{"formula": "HCOO adsorbed on the Mo(110) surface precovered with 2.9 × 10^14 (CH3)3CN/cm²", "case": "lateral cell area: 1.75 nm²", "xc": "rev-vdW-DF2", "closest O(ads)–Mo(surf) contact [Å]": 2.13, "closest C(ads)–Mo(surf) contact [Å]": 2.21, "d_O–C of the adsorbed species [Å]": 1.38, "d_C–H of the adsorbed species [Å]": 1.10}